According to r²SCAN+rVV10 on rescaled r²SCAN geometries, B bound to the N vacancy in N5Ta4 in I4/m (lowest in energy of the symmetry-distinct N sites, B–Ta coordination number 5) (remark: not checked against measurements) has a vacancy trapping energy of interstitial boron neglecting zero-point energy (positive when trapping is favorable) of 3.74 eV and an E_b(B–vacancy) for interstitial B (positive = bound, incl. r²SCAN ZPE) of 3.76 eV.